When Cs₂InSb (Amm2) is calculated with optB88-vdW, the volume is 48 Å³ per atom.

When MgLaMn₂Al (I-4m2) is calculated with DFT (PBEsol), the c13 is 58.08 GPa, the c33 is 124.3 GPa, the c44 is 49.13 GPa, the maximum local spin moment is 1.027 μB, the Poisson's ratio νH in the Hill approximation is 0.293 and the longitudinal sound velocity vl (polycrystalline) is 4.883 km/s.

We ran DFT (PBEsol) on Rb₃TaSe₂Po₂ (Fmm2) (remark: without LO-TO splitting) and found that its highest optical phonon frequency at Γ is 280 cm^-1.

When SiH₃Br (Cmc2₁) (under 3 GPa pressure) is calculated with r2SCAN+D3(BJ), the calculated lowest direct bandgap is 5.090 eV.